First-principles data

gas-phase dissociative ionization e⁻ + GaMe2(OMe) → GaMe(OMe)⁺ + CH3 + 2 e⁻ by ωB97M-V//ωB97X-D3(BJ) (remark: not checked against measurements) → thermochemical reaction threshold ΔE(0 K) 9.75 eV
gas-phase dissociative ionization e⁻ + WCl5(SMe2) → WCl5⁺ + Me2S + 2 e⁻ by ωB97M-V//ωB97X-D3(BJ) (remark: not checked against measurements) → thermochemical reaction threshold ΔE(0 K) 9.79 eV
gas-phase dissociative electron attachment e⁻ + ZnEtBr → ZnBr + C2H5⁻ by PBE0-D3(BJ)//ωB97X-D3(BJ) (remark: not checked against measurements) → thermochemical reaction threshold ΔE(0 K) 3.15 eV
O⁻ formation from gas-phase AsO by electron attachment with loss of atomic As by PBE0-D3(BJ)//ωB97X-D3(BJ) (remark: not checked against measurements) → thermochemical reaction threshold ΔE(0 K) 3.36 eV
fragmentation of an isolated SiCl(OH)3 molecule into SiCl(OH)2⁻ and OH upon electron attachment by r²SCAN-D4//ωB97X-D3(BJ) (remark: not checked against measurements) → thermochemical reaction threshold ΔE(0 K) 3.72 eV
reaction ZrCl(NH2)3(g) + e⁻ → Zr(NH2)3⁺(g) + Cl(g) + 2e⁻ by CCSD(T)//ωB97X-D3(BJ) (remark: not checked against measurements) → thermochemical reaction threshold ΔE(0 K) 11.03 eV
gas-phase dissociative electron attachment e⁻ + TeH(iPr) → TeH + iPr⁻ by r²SCAN-D4//ωB97X-D3(BJ) (remark: not checked against measurements) → thermochemical reaction threshold ΔE(0 K) 2.25 eV
gas-phase dissociative electron attachment e⁻ + SiH2(NEt2)2 → SiH(NEt2)2 + H⁻ by PBE0-D3(BJ)//ωB97X-D3(BJ) (remark: not checked against measurements) → thermochemical reaction threshold ΔE(0 K) 3.14 eV
the gas-phase dissociative ionization e⁻ + (COF)2 → CFCFO + O⁺ + 2 e⁻, parent molecule: oxalyl fluoride by r²SCAN-D4//ωB97X-D3(BJ) (remark: a ground state's spin is unsure) → thermochemical reaction threshold ΔE(0 K) 21.55 eV
the gas-phase dissociative ionization e⁻ + Ge(CH2Ph)Cl3 → Ge(CH2Ph)Cl2 + Cl⁺ + 2 e⁻ by r²SCAN-D4//ωB97X-D3(BJ) (remark: not checked against measurements) → thermochemical reaction threshold ΔE(0 K) 16.89 eV
the gas-phase dissociative ionization e⁻ + AcOnBu → CH3C(O)OCH2 + nPr⁺ (rearranged) + 2 e⁻, parent molecule: butyl acetate by PBE0-D3(BJ)//ωB97X-D3(BJ) (remark: a structure keeps a stray imaginary mode) → thermochemical reaction threshold ΔE(0 K) 10.79 eV
electron-impact polar dissociation of TiS gas to S⁻ + Ti⁺ by B2GP-PLYP-D3(BJ)//ωB97X-D3(BJ) (remark: not checked against measurements) → thermochemical reaction threshold ΔE(0 K) 9.33 eV
dissociative electron attachment to gas-phase CuCl(OH) forming OH⁻ and CuCl by ωB97M-V//ωB97X-D3(BJ) (remark: not checked against measurements; the double hybrid and the other functionals disagree) → thermochemical reaction threshold ΔE(0 K) 0.75 eV
the gas-phase dissociative electron attachment e⁻ + MoO2Cl(OiPr) → MoO2Cl + OiPr⁻ by B2GP-PLYP-D3(BJ)//ωB97X-D3(BJ) (remark: not checked against measurements) → thermochemical reaction threshold ΔE(0 K) 2.76 eV
gas-phase dissociative electron attachment e⁻ + Ta(NtBu)(NEt2)3 → Ta(NEt2)3⁻ + NtBu by ωB97M-V//ωB97X-D3(BJ) (remark: not checked against measurements; the double hybrid and the other functionals disagree) → thermochemical reaction threshold ΔE(0 K) 6.35 eV
gas-phase ion-pair formation e⁻ + GeMe3(NC4H8) → GeMe3⁻ + NC4H8⁺ (rearranged) + e⁻, ligand: pyrrolidino by ωB97M-V//ωB97X-D3(BJ) (remark: not checked against measurements) → thermochemical reaction threshold ΔE(0 K) 7.19 eV
gas-phase dissociative electron attachment e⁻ + ZnH(NEt2) → Zn(NEt2)⁻ + H by CCSD(T)//ωB97X-D3(BJ) (remark: not checked against measurements) → thermochemical reaction threshold ΔE(0 K) 2.19 eV
O⁻ production by DEA to gas-phase PO2Cl with POCl as the neutral fragment by ωB97M-V//ωB97X-D3(BJ) (remark: not checked against measurements) → thermochemical reaction threshold ΔE(0 K) 3.31 eV
reaction SiF3(SH)(g) + e⁻ → SiF2(SH)⁺(g) + F(g) + 2e⁻ by CCSD(T)//ωB97X-D3(BJ) (remark: not checked against measurements) → thermochemical reaction threshold ΔE(0 K) 14.80 eV
the gas-phase dissociative electron attachment e⁻ + MgEt2 → MgEt⁻ + C2H5 by B2GP-PLYP-D3(BJ)//ωB97X-D3(BJ) (remark: not checked against measurements) → thermochemical reaction threshold ΔE(0 K) 1.48 eV
the gas-phase dissociative ionization e⁻ + NbMe3 → NbMe2 + CH3⁺ + 2 e⁻ by r²SCAN-D4//ωB97X-D3(BJ) (remark: not checked against measurements) → thermochemical reaction threshold ΔE(0 K) 12.78 eV
gas-phase dissociative electron attachment e⁻ + 1-C4H8 → CH2CHCH2CH2⁻ + H, parent molecule: 1-butene by B2GP-PLYP-D3(BJ)//ωB97X-D3(BJ) (remark: not checked against measurements) → thermochemical reaction threshold ΔE(0 K) 4.16 eV
gas-phase reaction e + SnH(OH)2 → OH⁺ + SnH(OH) + 2e by CCSD(T)//ωB97X-D3(BJ) (remark: not checked against measurements) → thermochemical reaction threshold ΔE(0 K) 15.30 eV
gas-phase reaction e + CoF(OH) → Co(OH) + F⁺ + 2e by PBE0-D3(BJ)//ωB97X-D3(BJ) (remark: not checked against measurements) → thermochemical reaction threshold ΔE(0 K) 22.70 eV